Calculated properties

Ba2GaAl7 (space group P-4m2) by SevenNet-0 (machine-learned potential) -> lowest Γ-point phonon frequency excluding acoustic modes (imaginary reported as negative) 44.35 1/cm